Simulation summary

amorphous phase of In-Ga-Zn-O with 2:1:3 cation stoichiometry, O atom (bonded to 3 In and 1 Zn; 2.67 Å from the defect) at an O vacancy (charge +2; the missing O was bonded to 1 In and 2 Zn; nearest metals Zn at 2.2 Å, Zn at 2.3 Å, In at 2.4 Å, Zn at 3.1 Å and In at 3.1 Å) | r²SCAN (remark: such values missed their lab check; a learned potential made the glass) | NQCC C_Q for ¹⁷O: 4.56 MHz | asymmetry parameter η of the electric field gradient tensor: 0.65
amorphous phase of In-Ga-Zn-O with 2:3:1 cation stoichiometry, O atom (bonded to 1 In, 1 Ga and 2 Zn; 3.90 Å from the defect) at an O vacancy holding two H (charge +2; as one H on metal and a hydroxyl; the missing O was bonded to 1 In and 2 Ga; nearest metals Ga at 2.0 Å, In at 2.0 Å, Ga at 2.5 Å, Zn at 3.5 Å and Ga at 3.5 Å) | r²SCAN (remark: such values missed their lab check; a learned potential made the glass) | NQCC C_Q for ¹⁷O: 2.74 MHz | asymmetry parameter η of the electric field gradient tensor: 0.81
amorphous In-Ga-Zn oxide (In:Ga:Zn = 2:1:2), O atom (bonded to 2 In and 1 Ga; 3.22 Å from the defect) at an O vacancy holding two H (charge +2; as one H on metal and a hydroxyl; the missing O was bonded to 2 In, 1 Ga and 1 Zn; nearest metals Zn at 1.9 Å, In at 2.2 Å, Ga at 2.4 Å, In at 2.6 Å and Zn at 3.2 Å) | HSE06 on r²SCAN geometries (remark: such values missed their lab check; a learned potential made the glass) | NQCC C_Q for ¹⁷O: 5.50 MHz
amorphous phase of In-Ga-Zn-O with 1:1:4 cation stoichiometry, O atom (bonded to 3 In and 1 Zn at 1.99 to 2.41 Å), defect-free, quenched sample 1 | r²SCAN with semicore states (remark: such values missed their lab check; a learned potential made the glass) | NQCC C_Q for ¹⁷O: -2.27 MHz
InGaZnO4 (amorphous, low density, 5.53 g/cm³), O atom (bonded to 1 In, 1 Ga and 2 Zn; 3.32 Å from the defect) at interstitial H (charge +1; as a hydroxyl; nearest metals Ga at 2.4 Å, Ga at 2.5 Å, In at 2.7 Å, Ga at 2.8 Å and In at 3.5 Å) | r²SCAN (remark: such values missed their lab check; a learned potential made the glass) | NQCC C_Q for ¹⁷O: -3.21 MHz | asymmetry parameter η of the electric field gradient tensor: 0.75
amorphous Ga-Zn-O with Ga:Zn = 1:1, O atom (bonded to 2 Ga and 1 Zn; 1.71 Å from the defect) at interstitial H (charge +1; as a hydroxyl; nearest metals Ga at 2.2 Å, Zn at 2.4 Å, Zn at 2.5 Å, Zn at 2.6 Å and Ga at 2.7 Å) | LAK on r²SCAN geometries (remark: such values missed their lab check; a learned potential made the glass) | NQCC C_Q for ¹⁷O: 4.00 MHz
amorphous Ga2O3, O atom (bonded to 3 Ga at 1.84 to 2.03 Å) (the higher in coupling of 2 such), defect-free, quenched sample 1 | r²SCAN with semicore states (remark: such values missed their lab check; a learned potential made the glass) | NQCC C_Q for ¹⁷O: 6.57 MHz
amorphous In-Ga-Zn oxide (In:Ga:Zn = 2:1:1), O atom (bonded to 1 In, 1 Ga and 1 Zn at 1.84 to 2.12 Å) (the lower in coupling of 2 such), defect-free, quenched sample 5 | LAK on r²SCAN geometries (remark: such values missed their lab check; a learned potential made the glass) | NQCC C_Q for ¹⁷O: 4.56 MHz
amorphous phase of In-Ga-Zn-O with 2:2:1 cation stoichiometry, O atom (bonded to 2 In and 1 Ga at 1.95 to 2.13 Å), defect-free, quenched sample 8 | r²SCAN with semicore states (remark: such values missed their lab check; a learned potential made the glass) | NQCC C_Q for ¹⁷O: 3.08 MHz
amorphous phase of In-Ga-Zn-O with 1:4:1 cation stoichiometry, O atom (bonded to 2 In and 2 Ga; to 1 In and 2 Ga without the defect; 2.44 Å from the defect) at interstitial H (charge -1; as H on metal; nearest metals Ga at 1.6 Å, Ga at 2.2 Å, Ga at 3.2 Å, Ga at 3.3 Å and In at 3.4 Å) | LAK on r²SCAN geometries (remark: such values missed their lab check; a learned potential made the glass; usually not the lowest form at this charge; includes a lasting rearrangement of the glass) | NQCC C_Q for ¹⁷O: 3.04 MHz
amorphous In-Zn oxide (In:Zn = 1:1), O atom (bonded to 2 In and 2 Zn at 2.01 to 2.19 Å), defect-free, quenched sample 3 | r²SCAN with semicore states (remark: such values missed their lab check; a learned potential made the glass) | NQCC C_Q for ¹⁷O: -0.67 MHz
amorphous In-Ga oxide (In:Ga = 1:5), O atom (bonded to 3 Ga; 2.65 Å from the defect) at an O vacancy (charge +2; the missing O was bonded to 3 Ga; nearest metals Ga at 2.1 Å, Ga at 2.6 Å, Ga at 2.7 Å, Ga at 3.1 Å and Ga at 3.4 Å) | HSE06 on r²SCAN geometries (remark: such values missed their lab check; a learned potential made the glass; includes a lasting rearrangement of the glass) | NQCC C_Q for ¹⁷O: 4.89 MHz
amorphous phase of In-Ga-Zn-O with 1:1:2 cation stoichiometry, O atom (bonded to 1 In, 1 Ga and 2 Zn; 3.98 Å from the defect) at interstitial H (charge +1; as a hydroxyl; nearest metals Zn at 2.4 Å, Zn at 2.6 Å, Zn at 2.9 Å, In at 2.9 Å and In at 3.4 Å) | LAK on r²SCAN geometries (remark: such values missed their lab check; a learned potential made the glass; the sign means little, as η is near 1) | NQCC C_Q for ¹⁷O: 3.40 MHz
amorphous Ga-Zn-O with Ga:Zn = 1:5, O atom (bonded to 4 Zn; 3.02 Å from the defect) at interstitial H (charge -1; as H on metal; nearest metals Zn at 1.6 Å, Zn at 1.7 Å, Zn at 2.2 Å, Zn at 2.8 Å and Zn at 3.2 Å) | r²SCAN (remark: such values missed their lab check; a learned potential made the glass; usually not the lowest form at this charge; includes a lasting rearrangement of the glass) | NQCC C_Q for ¹⁷O: 3.95 MHz | asymmetry parameter η of the electric field gradient tensor: 0.33
amorphous phase of In-Ga-Zn-O with 1:3:2 cation stoichiometry, O atom (bonded to 1 Ga and 2 Zn at 1.81 to 1.92 Å), defect-free, quenched sample 5 | LAK on r²SCAN geometries (remark: such values missed their lab check; a learned potential made the glass) | NQCC C_Q for ¹⁷O: 3.53 MHz
amorphous In-Ga oxide (In:Ga = 1:2), O atom (bonded to 1 In and 2 Ga at 1.85 to 2.23 Å), defect-free, quenched sample 2 | HSE06 on r²SCAN geometries (remark: such values missed their lab check; a learned potential made the glass) | NQCC C_Q for ¹⁷O: 6.63 MHz